Relaxed structures from a DFT study of these cases:
- an O vacancy with added H near the interface of Al2O3 on GaN(0001)
- an O vacancy near the interface of Al2O3 on GaN(0001)

They can include metastable forms and reference structures, such as a clean host or a free molecule. Learned potentials proposed many of the starting structures, and made any amorphous part.

A periodic cell (Al52Ga75H5N75O78, net moment 1 μB), relaxed in r2SCAN:
285
Lattice="11.4785 0 0 -0.4415 11.47 0 -0.3313 -0.3754 23.6772" pbc="T T T"
N 7.858 5.474 0.026
N 8.731 2.443 0.127
N 2.519 4.002 0.068
N 10.944 4.783 0.114
N 6.975 8.532 0.146
N 0.82 10.098 0.081
N 6.535 0.16 0.244
N 0.332 1.685 0.194
N 4.745 6.26 0.164
N 1.681 7.057 0.242
N 3.907 9.357 0.18
N 10.043 7.839 0.266
N 9.148 10.892 0.29
Ga 5.157 1.472 0.69
Ga 2.156 2.192 0.701
Ga 7.346 3.717 0.694
Ga 4.306 4.458 0.745
Ga 10.47 3.006 0.77
Ga 1.218 5.236 0.791
Ga 9.577 6.008 0.78
Ga 6.551 6.734 0.762
Ga 3.48 7.568 0.816
Ga 0.346 8.353 0.831
Ga 5.671 9.812 0.821
Ga 2.564 10.625 0.769
Ga 10.963 11.335 0.807
Ga 8.292 0.72 0.87
Ga 8.687 9.084 0.877
N 5.182 1.433 2.677
N 2.109 2.196 2.674
N 10.497 2.969 2.722
N 7.392 3.722 2.685
N 4.302 4.483 2.711
N 1.222 5.258 2.736
N 9.606 6.014 2.737
N 6.528 6.778 2.724
N 2.546 10.617 2.726
N 10.95 11.371 2.748
N 8.283 0.685 2.792
N 3.434 7.557 2.753
N 0.35 8.324 2.766
N 8.721 9.086 2.804
N 5.649 9.843 2.759
Ga 5.634 3.209 3.338
Ga 6.503 0.174 3.376
Ga 3.429 0.933 3.353
Ga 0.35 1.694 3.362
Ga 8.723 2.478 3.379
Ga 2.543 3.972 3.359
Ga 10.935 4.748 3.381
Ga 7.839 5.494 3.36
Ga 4.76 6.265 3.355
Ga 1.669 7.037 3.392
Ga 10.054 7.798 3.388
Ga 6.957 8.558 3.404
Ga 3.872 9.347 3.379
Ga 0.794 10.106 3.403
Ga 9.176 10.876 3.405
N 6.512 0.171 5.325
N 3.418 0.929 5.311
N 0.341 1.686 5.32
N 8.733 2.461 5.335
N 5.638 3.215 5.299
N 2.534 3.976 5.32
N 10.935 4.742 5.336
N 7.844 5.508 5.313
N 4.755 6.281 5.31
N 1.659 7.034 5.34
N 10.056 7.798 5.339
N 6.962 8.578 5.348
N 3.865 9.347 5.329
N 0.779 10.096 5.347
N 9.178 10.872 5.352
Ga 4.31 4.491 5.928
Ga 11.385 -0.094 5.993
Ga 8.282 0.671 5.971
Ga 5.182 1.438 5.955
Ga 2.098 2.193 5.977
Ga 10.503 2.957 5.98
Ga 7.4 3.73 5.959
Ga 1.217 5.253 5.986
Ga 9.605 6.016 5.969
Ga 6.526 6.786 5.954
Ga 3.427 7.557 5.952
Ga 0.339 8.311 5.988
Ga 8.74 9.081 5.98
Ga 5.631 9.86 5.968
Ga 2.539 10.618 5.976
N -0.084 -0.108 7.948
N 8.283 0.659 7.926
N 5.169 1.441 7.901
N 2.089 2.189 7.938
N 10.51 2.944 7.941
N 7.405 3.73 7.911
N 4.31 4.502 7.873
N 9.599 6.011 7.919
N 6.536 6.806 7.899
N 3.42 7.564 7.9
N 0.339 8.301 7.942
N 8.757 9.08 7.93
N 5.626 9.875 7.916
N 2.525 10.617 7.925
N 1.209 5.251 7.957
Ga 8.731 2.442 8.548
Ga 5.626 3.222 8.513
Ga 2.565 3.972 8.536
Ga 4.763 6.293 8.491
Ga 6.97 8.608 8.527
Ga 3.857 9.353 8.543
Ga 6.501 0.197 8.572
Ga 3.417 0.918 8.582
Ga 0.337 1.657 8.623
Ga 10.897 4.74 8.582
Ga 7.835 5.52 8.565
Ga 1.671 7.047 8.576
Ga 10.057 7.778 8.59
Ga 0.781 10.073 8.614
Ga 9.186 10.869 8.586
N 5.62 3.24 10.445
N 4.775 6.317 10.412
N 6.469 0.253 10.526
N 3.39 0.909 10.538
N 8.735 2.444 10.487
N 2.596 3.969 10.494
N 7.806 5.525 10.53
N 10.058 7.744 10.543
N 6.977 8.662 10.46
N 3.846 9.366 10.481
N 9.207 10.878 10.533
N 0.329 1.621 10.614
N 10.87 4.736 10.558
N 1.693 7.021 10.561
N 0.789 10.008 10.578
Ga 1.22 5.207 11.001
Ga 10.472 2.92 11.145
Ga 7.385 3.709 11.052
Ga 4.37 4.555 11.066
Ga 6.502 6.863 11.083
Ga 3.484 7.582 11.093
Ga 8.764 9.101 11.102
Ga 5.619 9.92 11.077
Ga 8.271 0.662 11.189
Ga 5.115 1.52 11.193
Ga 2.107 2.2 11.165
Ga 2.527 10.593 11.208
Ga 9.529 6.012 11.284
Ga 0.33 8.225 11.253
Ga -0.519 11.259 11.306
H 8.311 0.602 12.723
O 1.119 5.013 12.833
O 6.579 7.38 12.849
O 7.312 3.339 12.874
O 4.807 4.801 12.899
O 3.888 7.513 12.895
O 9.068 8.956 12.931
O 5.311 10.008 12.889
O 4.687 1.997 12.979
O 1.835 2.419 12.993
O 10.414 2.997 13.087
O 9.038 6.124 13.146
O -0.254 10.697 13.105
O 2.542 10.794 13.087
O 0.216 7.832 13.153
Al 8.139 7.663 13.677
Al 5.615 3.336 13.75
Al 0.557 3.558 13.777
Al 5.294 8.4 13.816
Al 8.744 2.907 13.884
Al 4.05 6.067 13.914
Al 0.854 6.37 13.928
Al 4.133 10.902 13.974
Al 10.564 9.186 14.082
Al 1.133 11.087 14.32
Al 2.954 2.354 14.396
O 2.446 6.19 14.745
O 8.679 1.339 14.755
O -0.257 5.242 14.845
Al 9.364 5.741 14.931
O 6.958 8.628 14.857
O 5.575 0.477 14.992
O 4.137 3.631 14.972
O 4.264 9.429 14.998
O 5.072 6.863 15.088
O 9.62 7.635 15.113
O 0.468 0.745 15.219
O 3.12 0.699 15.161
O 6.653 2.981 15.228
O 8.961 4.034 15.173
O 0.701 9.555 15.23
O 9.452 10.265 15.222
O 1.446 3.102 15.297
Al 10.184 0.521 15.377
Al 7.051 1.182 15.586
O 7.529 5.961 15.686
Al 7.968 9.649 15.928
Al 6.494 7.336 16.146
Al 7.449 4.235 16.278
Al 4.531 0.846 16.488
Al 2.475 6.525 16.478
Al 0.69 2.033 16.612
Al -0.1 5.169 16.644
O 7.269 11.1 16.555
Al 4.32 3.972 16.704
Al 4.102 9.178 16.691
O 10.364 1.566 16.793
O 0.758 6.688 16.805
O 9.757 5.828 16.949
O 2.65 8.222 16.861
Al 0.946 8.923 16.869
Al 9.565 7.608 17.06
O 7.94 8.303 17.095
O 6.168 1.447 17.206
O 3.82 2.366 17.243
O 5.899 4.526 17.359
O 3.19 5.214 17.41
O 5.342 8.062 17.394
O 10.717 8.901 17.44
O 0.158 3.663 17.489
O 3.998 10.772 17.474
O 8.49 3.833 17.767
Al 9.514 2.453 18.015
Al 7.144 0.352 18.071
O 1.554 1.424 18.111
O 1.522 9.81 18.459
O 8.503 1.167 18.743
Al 9.036 5.35 18.71
Al 3.269 2.305 18.922
O 9.614 7.162 18.988
Al 5.089 7.679 19.115
Al 10.315 9.394 19.1
Al 1.569 -0.024 19.167
Al 5.857 4.607 19.183
O 5.922 10.77 19.244
O -0.607 11.092 19.264
Al 0.317 3.502 19.365
O 2.147 3.674 19.39
Al 2.905 5.332 19.384
O 4.638 6.004 19.426
O 1.627 6.635 19.446
O 8.715 10.141 19.407
Al 4.105 10.654 19.375
O 10.56 2.236 19.455
O 10.683 4.957 19.456
O 3.745 8.813 19.454
O 3.401 0.596 19.587
O 4.79 3.23 19.643
Al 9.881 0.538 19.694
O 7.501 5.16 19.739
Al 1.91 8.44 19.653
Al -0.273 6.678 19.825
Al 7.139 9.686 19.88
O 6.56 8.07 19.968
O 0.062 8.48 20.057
O 1.589 -0.244 21.131
O 6.724 2.101 21.349
O 0.509 3.656 21.306
O 3.01 5.171 21.308
O 3.98 10.636 21.333
O 9.331 0.659 21.416
Al 5.196 2.901 21.546
O 5.711 4.692 21.541
O 10.638 6.347 21.548
O 2.016 8.676 21.468
O 3.392 2.286 21.567
O 8.939 3.819 21.585
O 7.18 9.84 21.646
Al 3.167 0.467 21.688
Al 7.488 4.968 21.666
H 7.592 6.648 21.749
O 4.831 7.652 21.727
Al 2.215 3.657 21.847
O 10.15 9.45 21.774
Al 0.51 9.673 21.823
Al 8.334 2.111 21.922
Al 10.564 4.535 21.907
Al 6.673 8.078 21.898
Al 4.465 5.905 21.979
Al 3.662 9.006 21.997
Al 9.62 7.711 22.115
Al 8.749 10.501 22.144
H -0.024 1.289 22.849
H 6.247 -0.245 22.9
H 1.355 6.711 22.899
N 3.093 0.506 23.661
N 5.256 2.845 23.667

A periodic cell (Al52Ga75H5N75O78, charge +1), relaxed in r2SCAN:
285
Lattice="11.4785 0 0 -0.4415 11.47 0 -0.3313 -0.3754 23.6772" pbc="T T T"
N 7.845 5.497 0.047
N 0.797 10.086 0.045
N 8.733 2.45 0.119
N 2.523 4.006 0.066
N 10.948 4.786 0.089
N 6.532 0.169 0.232
N 0.335 1.685 0.178
N 4.742 6.265 0.172
N 1.668 7.061 0.244
N 6.975 8.543 0.168
N 3.907 9.36 0.184
N 9.153 10.888 0.28
Ga 5.149 1.48 0.675
Ga 2.158 2.196 0.696
Ga 7.334 3.713 0.688
Ga 10.474 2.99 0.761
Ga 4.304 4.464 0.751
Ga 1.221 5.233 0.788
Ga 9.545 5.871 0.824
Ga 6.537 6.745 0.789
Ga 3.479 7.574 0.82
Ga 0.351 8.365 0.825
Ga 5.66 9.835 0.835
Ga 2.557 10.628 0.754
Ga 10.967 11.342 0.797
Ga 8.285 0.729 0.858
Ga 8.668 9.113 0.886
N 5.181 1.437 2.663
N 2.108 2.2 2.665
N 10.498 2.972 2.711
N 7.393 3.725 2.676
N 4.302 4.487 2.711
N 1.222 5.259 2.728
N 9.609 6.02 2.73
N 6.522 6.783 2.736
N 0.33 8.322 2.738
N 2.537 10.616 2.71
N 10.951 11.375 2.733
N 8.285 0.685 2.778
N 3.427 7.562 2.752
N 8.734 9.076 2.784
N 5.648 9.851 2.764
Ga 3.427 0.935 3.347
Ga 5.631 3.21 3.338
Ga 6.502 0.184 3.376
Ga 0.354 1.698 3.36
Ga 8.724 2.48 3.376
Ga 2.546 3.971 3.36
Ga 10.95 4.74 3.39
Ga 7.823 5.493 3.37
Ga 4.75 6.267 3.365
Ga 1.667 7.034 3.387
Ga 10.055 7.798 3.405
Ga 6.95 8.561 3.407
Ga 3.866 9.353 3.38
Ga 0.79 10.114 3.398
Ga 9.182 10.886 3.4
N 6.514 0.177 5.318
N 3.418 0.931 5.3
N 0.343 1.687 5.312
N 8.737 2.464 5.324
N 5.639 3.22 5.293
N 2.534 3.98 5.315
N 10.936 4.746 5.332
N 7.848 5.511 5.309
N 4.755 6.286 5.311
N 1.656 7.039 5.329
N 10.058 7.8 5.337
N 6.968 8.584 5.341
N 3.864 9.351 5.323
N 0.778 10.096 5.334
N 9.181 10.872 5.339
Ga 4.311 4.494 5.93
Ga 11.388 -0.09 5.994
Ga 8.285 0.675 5.967
Ga 5.181 1.442 5.953
Ga 2.1 2.196 5.977
Ga 10.505 2.956 5.982
Ga 7.402 3.73 5.958
Ga 1.221 5.256 5.988
Ga 9.607 6.016 5.975
Ga 6.526 6.791 5.954
Ga 3.426 7.562 5.954
Ga 0.342 8.316 5.994
Ga 8.742 9.087 5.984
Ga 5.632 9.865 5.964
Ga 2.54 10.624 5.975
N -0.078 -0.102 7.944
N 8.292 0.663 7.914
N 5.171 1.445 7.894
N 2.092 2.195 7.933
N 10.515 2.947 7.937
N 7.411 3.734 7.903
N 4.311 4.507 7.869
N 9.603 6.016 7.917
N 6.539 6.81 7.893
N 3.422 7.569 7.897
N 0.343 8.308 7.94
N 8.762 9.086 7.925
N 5.63 9.877 7.906
N 2.527 10.623 7.919
N 1.213 5.256 7.954
Ga 8.735 2.446 8.545
Ga 5.631 3.227 8.508
Ga 2.568 3.974 8.54
Ga 4.765 6.297 8.49
Ga 6.975 8.613 8.522
Ga 3.86 9.36 8.54
Ga 6.509 0.2 8.558
Ga 3.419 0.924 8.583
Ga 0.344 1.663 8.629
Ga 10.902 4.743 8.581
Ga 7.838 5.523 8.563
Ga 1.674 7.051 8.578
Ga 10.062 7.783 8.591
Ga 0.786 10.079 8.618
Ga 9.192 10.876 8.586
N 5.628 3.248 10.433
N 4.78 6.32 10.41
N 6.484 0.253 10.503
N 3.396 0.918 10.536
N 8.74 2.449 10.48
N 2.599 3.973 10.498
N 7.811 5.531 10.523
N 10.065 7.751 10.541
N 6.987 8.666 10.452
N 3.851 9.376 10.477
N 9.216 10.885 10.531
N 0.34 1.631 10.621
N 10.874 4.741 10.552
N 1.697 7.027 10.559
N 0.796 10.017 10.581
Ga 7.391 3.715 11.049
Ga 1.223 5.213 11
Ga 10.474 2.925 11.144
Ga 4.376 4.556 11.063
Ga 6.509 6.869 11.076
Ga 3.49 7.59 11.083
Ga 8.772 9.11 11.099
Ga 5.629 9.927 11.06
Ga 8.276 0.668 11.184
Ga 5.138 1.518 11.172
Ga 2.119 2.208 11.187
Ga 2.534 10.606 11.212
Ga 9.534 6.017 11.273
Ga 0.336 8.233 11.252
Ga -0.511 11.269 11.309
H 8.302 0.614 12.717
O 1.098 5.028 12.83
O 6.587 7.391 12.842
O 7.319 3.357 12.871
O 4.791 4.78 12.905
O 3.9 7.524 12.883
O 9.081 8.97 12.931
O 5.337 10.021 12.874
O 4.762 1.939 12.954
O 1.837 2.446 13.021
O 10.404 3.006 13.085
O 9.038 6.136 13.133
O -0.247 10.719 13.112
O 2.553 10.823 13.094
O 0.222 7.851 13.154
Al 5.611 3.309 13.74
Al 8.146 7.679 13.666
Al 0.53 3.582 13.779
Al 5.303 8.412 13.802
Al 8.735 2.909 13.889
Al 4.06 6.077 13.895
Al 0.856 6.386 13.927
Al 4.164 10.928 13.94
Al 10.577 9.208 14.077
Al 1.141 11.107 14.331
Al 2.88 2.38 14.474
O 2.457 6.188 14.727
O 8.674 1.339 14.76
O -0.268 5.256 14.841
Al 9.361 5.74 14.9
O 6.97 8.633 14.856
O 5.56 0.485 15.011
O 4.131 3.59 14.984
O 4.27 9.447 14.97
O 5.083 6.862 15.075
O 9.631 7.623 15.112
O 3.085 0.731 15.198
O 0.461 0.762 15.229
O 6.665 2.989 15.218
O 8.974 4.038 15.179
O 0.701 9.57 15.232
O 9.452 10.267 15.235
O 1.393 3.139 15.331
Al 10.18 0.526 15.38
Al 7.042 1.191 15.587
O 7.552 5.966 15.695
Al 7.961 9.662 15.938
Al 6.501 7.337 16.131
Al 7.457 4.237 16.28
Al 4.515 0.862 16.491
Al 2.494 6.536 16.456
Al 0.662 2.039 16.638
Al -0.087 5.176 16.635
O 7.251 11.106 16.567
Al 4.32 3.97 16.709
Al 4.104 9.202 16.659
O 10.351 1.568 16.805
O 0.775 6.696 16.774
O 2.663 8.233 16.846
Al 0.954 8.924 16.863
O 9.784 5.841 17.013
Al 9.578 7.615 17.017
O 7.957 8.307 17.101
O 6.159 1.476 17.204
O 3.807 2.376 17.278
O 5.9 4.531 17.351
O 3.19 5.223 17.403
O 5.342 8.082 17.357
O 10.73 8.883 17.448
O 0.127 3.69 17.534
O 3.997 10.784 17.473
O 8.5 3.833 17.771
Al 9.503 2.447 18.032
Al 7.121 0.377 18.074
O 1.515 1.438 18.143
O 1.525 9.814 18.449
Al 9.065 5.346 18.712
O 8.496 1.156 18.756
Al 3.28 2.318 18.962
O 9.656 7.196 19.064
Al 5.063 7.691 19.06
Al 10.277 9.34 19.104
Al 1.539 -0.034 19.166
Al 5.872 4.632 19.172
O 5.899 10.823 19.268
O -0.633 11.054 19.265
Al 0.322 3.48 19.385
O 2.152 3.689 19.398
Al 2.905 5.345 19.374
O 4.634 6.019 19.414
O 1.618 6.651 19.441
O 3.737 8.82 19.446
Al 4.088 10.661 19.368
O 10.546 2.228 19.474
O 8.7 10.119 19.466
O 3.379 0.596 19.599
O 10.666 4.953 19.6
Al 1.925 8.456 19.646
Al 9.874 0.522 19.698
O 4.812 3.26 19.667
O 7.511 5.191 19.695
Al -0.236 6.7 19.894
O 6.484 8.128 19.939
Al 7.094 9.723 19.897
O 0.081 8.534 20.105
H 8.247 7.082 20.656
O 1.567 -0.289 21.129
O 0.533 3.588 21.323
O 3.025 5.167 21.309
O 3.97 10.627 21.332
O 9.342 0.641 21.429
O 6.724 2.064 21.353
Al 5.233 2.928 21.54
O 2.028 8.638 21.474
O 3.408 2.282 21.557
O 8.942 3.837 21.593
O 5.788 4.753 21.552
Al 3.151 0.456 21.669
Al 7.583 5.099 21.66
O 10.855 6.367 21.667
N 8.091 6.939 21.661
O 7.197 9.799 21.669
Al 2.236 3.645 21.843
Al 10.598 4.528 21.841
O 4.829 7.646 21.759
O 10.047 9.257 21.841
Al 0.477 9.593 21.766
Al 8.338 2.123 21.908
Al 6.617 8.092 21.913
Al 4.474 5.898 21.983
Al 3.656 9.003 21.999
Al 8.757 10.474 22.128
Al 9.7 7.545 22.33
H -0.016 1.293 22.834
H 6.239 -0.237 22.888
H 1.338 6.71 22.901
N 3.082 0.506 23.649
N 5.253 2.86 23.654

A periodic cell (Al52Ga75H5N75O78, charge -1), relaxed in r2SCAN:
285
Lattice="11.4785 0 0 -0.4415 11.47 0 -0.3313 -0.3754 23.6772" pbc="T T T"
N 7.877 5.495 0.042
N 0.794 10.094 0.044
N 8.735 2.447 0.105
N 2.532 4.006 0.077
N 10.952 4.781 0.111
N 4.788 6.261 0.092
N 6.537 0.165 0.234
N 0.336 1.688 0.19
N 1.695 7.057 0.232
N 6.976 8.552 0.159
N 3.899 9.373 0.198
N 10.052 7.83 0.27
N 9.154 10.886 0.283
Ga 5.158 1.472 0.674
Ga 2.159 2.198 0.696
Ga 7.357 3.73 0.659
Ga 4.334 4.478 0.704
Ga 6.563 6.751 0.742
Ga 8.298 0.723 0.844
Ga 10.469 3.009 0.751
Ga 1.224 5.243 0.78
Ga 9.589 6.012 0.784
Ga 3.507 7.552 0.761
Ga 0.341 8.35 0.8
Ga 5.677 9.819 0.809
Ga 2.537 10.624 0.753
Ga 10.962 11.335 0.79
Ga 8.698 9.073 0.868
N 5.186 1.436 2.67
N 2.115 2.201 2.672
N 10.504 2.97 2.713
N 7.401 3.727 2.669
N 4.315 4.492 2.689
N 1.23 5.261 2.731
N 9.619 6.013 2.746
N 6.536 6.783 2.722
N 3.448 7.553 2.722
N 2.542 10.62 2.718
N 10.956 11.374 2.74
N 8.29 0.689 2.778
N 0.362 8.327 2.754
N 8.732 9.088 2.804
N 5.654 9.851 2.756
Ga 3.433 0.934 3.341
Ga 5.642 3.216 3.316
Ga 2.558 3.979 3.34
Ga 7.846 5.498 3.345
Ga 4.77 6.27 3.338
Ga 6.51 0.179 3.361
Ga 0.355 1.697 3.35
Ga 8.73 2.482 3.361
Ga 10.946 4.747 3.373
Ga 1.683 7.043 3.368
Ga 10.068 7.8 3.374
Ga 6.963 8.563 3.389
Ga 3.874 9.346 3.35
Ga 0.796 10.106 3.392
Ga 9.182 10.88 3.39
N 6.521 0.177 5.317
N 3.426 0.932 5.305
N 0.351 1.69 5.315
N 8.744 2.465 5.324
N 5.646 3.221 5.287
N 2.545 3.98 5.309
N 10.948 4.743 5.335
N 7.854 5.512 5.306
N 4.763 6.285 5.302
N 1.67 7.037 5.328
N 10.068 7.802 5.334
N 6.971 8.583 5.341
N 3.87 9.349 5.313
N 0.787 10.101 5.343
N 9.188 10.877 5.345
Ga 5.19 1.444 5.942
Ga 7.41 3.734 5.943
Ga 4.319 4.496 5.917
Ga 6.535 6.79 5.939
Ga 3.436 7.561 5.94
Ga -0.084 -0.088 5.986
Ga 8.291 0.676 5.957
Ga 2.108 2.199 5.967
Ga 10.512 2.959 5.973
Ga 1.231 5.256 5.975
Ga 9.615 6.019 5.956
Ga 0.35 8.314 5.977
Ga 8.75 9.085 5.965
Ga 5.637 9.863 5.95
Ga 2.549 10.622 5.966
N -0.07 -0.099 7.947
N 8.294 0.664 7.915
N 5.178 1.446 7.894
N 2.1 2.196 7.934
N 10.521 2.947 7.94
N 7.418 3.735 7.899
N 4.317 4.507 7.866
N 9.611 6.015 7.912
N 6.545 6.808 7.89
N 3.429 7.568 7.894
N 0.351 8.306 7.936
N 8.769 9.084 7.921
N 5.634 9.876 7.904
N 2.538 10.624 7.921
N 1.221 5.255 7.954
Ga 8.739 2.447 8.54
Ga 5.638 3.23 8.501
Ga 2.575 3.975 8.54
Ga 4.772 6.297 8.484
Ga 6.981 8.611 8.511
Ga 3.867 9.356 8.538
Ga 6.512 0.197 8.556
Ga 3.426 0.927 8.582
Ga 0.353 1.665 8.627
Ga 10.909 4.744 8.576
Ga 7.846 5.523 8.553
Ga 1.681 7.051 8.572
Ga 10.07 7.782 8.581
Ga 0.794 10.078 8.607
Ga 9.197 10.874 8.573
N 5.636 3.252 10.428
N 4.784 6.32 10.408
N 6.991 8.662 10.446
N 6.485 0.245 10.508
N 3.401 0.923 10.542
N 8.742 2.448 10.481
N 2.604 3.974 10.505
N 7.818 5.53 10.519
N 10.073 7.748 10.539
N 3.855 9.368 10.481
N 9.22 10.882 10.521
N 0.35 1.635 10.628
N 10.879 4.74 10.555
N 1.701 7.027 10.559
N 0.805 10.015 10.574
Ga 1.227 5.215 11.006
Ga 10.477 2.926 11.145
Ga 7.395 3.717 11.053
Ga 4.382 4.556 11.069
Ga 6.513 6.865 11.072
Ga 3.493 7.58 11.096
Ga 8.776 9.105 11.09
Ga 5.633 9.916 11.068
Ga 8.281 0.662 11.176
Ga 5.146 1.524 11.178
Ga 2.127 2.214 11.212
Ga 2.542 10.607 11.207
Ga 9.537 6.016 11.28
Ga 0.342 8.234 11.253
Ga -0.508 11.268 11.293
H 8.314 0.599 12.709
O 1.105 5.038 12.84
O 6.589 7.381 12.836
O 4.784 1.975 12.944
O 7.322 3.377 12.88
O 4.785 4.793 12.905
O 3.876 7.491 12.901
O 9.076 8.96 12.919
O 5.33 9.976 12.884
O 1.84 2.467 13.052
O 10.394 3.011 13.083
O 9.034 6.124 13.14
O -0.246 10.715 13.087
O 2.562 10.822 13.091
O 0.228 7.857 13.165
Al 8.145 7.671 13.671
Al 5.608 3.333 13.751
Al 0.508 3.6 13.796
Al 5.297 8.362 13.823
Al 8.728 2.912 13.895
Al 4.021 6.048 13.939
Al 0.838 6.383 13.949
Al 4.164 10.864 13.953
Al 10.571 9.209 14.071
Al 1.132 11.157 14.303
Al 2.852 2.426 14.54
O 8.643 1.334 14.743
O -0.293 5.234 14.829
O 2.42 6.197 14.781
Al 9.332 5.735 14.932
O 6.963 8.613 14.859
O 5.531 0.472 14.995
O 4.117 3.658 14.996
O 4.261 9.405 15
O 5.085 6.848 15.069
O 9.643 7.626 15.1
O 3.036 0.75 15.198
O 0.403 0.798 15.164
O 6.64 2.987 15.241
O 8.975 4.012 15.205
O 0.705 9.644 15.227
O 9.434 10.249 15.207
Al 10.131 0.506 15.369
O 1.354 3.158 15.365
Al 7.017 1.175 15.593
O 7.52 5.936 15.661
Al 7.958 9.637 15.945
Al 6.497 7.313 16.152
Al 7.455 4.224 16.325
Al 4.497 0.836 16.488
Al 2.415 6.49 16.537
Al 0.608 1.983 16.631
Al -0.172 5.058 16.639
O 7.257 11.097 16.555
Al 4.367 3.979 16.748
Al 4.067 9.142 16.7
O 10.311 1.447 16.838
O 2.563 8.222 16.836
O 0.743 6.474 16.926
Al 0.969 9.13 16.891
O 9.72 5.827 16.952
Al 9.621 7.612 17.032
O 7.968 8.27 17.083
O 6.141 1.429 17.205
O 3.791 2.369 17.215
O 5.937 4.519 17.42
O 3.26 5.237 17.443
O 5.32 8.025 17.384
O 10.757 8.918 17.422
O 3.969 10.761 17.446
O -0.039 3.549 17.515
O 8.502 3.833 17.807
Al 9.568 2.472 18.04
Al 7.146 0.362 18.087
O 1.508 1.403 18.095
O 1.548 9.878 18.462
Al 9.054 5.387 18.721
O 8.49 1.199 18.759
Al 3.252 2.307 18.903
O 9.702 7.228 18.984
Al 5.079 7.682 19.133
Al 10.255 9.31 19.117
Al 1.516 -0.009 19.203
O 5.894 10.775 19.239
O 2.118 3.683 19.333
Al 5.892 4.584 19.295
O -0.646 11.031 19.274
Al 0.301 3.486 19.409
Al 2.936 5.32 19.415
O 3.732 8.835 19.367
O 8.662 10.13 19.354
Al 4.073 10.668 19.356
O 10.57 2.196 19.512
O 10.697 4.97 19.46
O 4.673 6.002 19.504
O 1.689 6.65 19.474
O 3.359 0.606 19.57
O 4.77 3.18 19.591
Al 1.936 8.462 19.649
Al 9.852 0.502 19.689
O 7.541 5.279 19.733
Al -0.188 6.68 19.835
O 6.564 8.06 19.94
Al 7.102 9.687 19.896
O 0.11 8.508 20.042
O 1.537 -0.248 21.136
O 6.696 1.896 21.345
O 0.539 3.653 21.315
O 3.103 5.128 21.303
O 3.94 10.657 21.312
O 9.324 0.618 21.417
O 5.81 4.519 21.402
Al 5.226 2.809 21.514
O 2.005 8.706 21.462
O 3.387 2.27 21.563
O 8.924 3.83 21.572
O 10.818 6.339 21.569
O 4.729 7.751 21.65
Al 3.123 0.463 21.683
Al 7.566 5.192 21.669
O 10.049 9.296 21.727
O 7.197 9.774 21.654
Al 0.436 9.609 21.766
Al 8.313 2.105 21.887
Al 2.251 3.666 21.865
Al 10.573 4.537 21.897
Al 4.64 5.92 21.863
Al 6.665 7.996 21.882
H 6.411 6.411 21.979
Al 3.624 9.051 22.021
Al 9.492 7.484 22.082
Al 8.751 10.456 22.137
H -0.017 1.287 22.846
H 6.251 -0.226 22.889
H 1.339 6.698 22.888
N 3.083 0.506 23.66
N 5.268 2.837 23.651
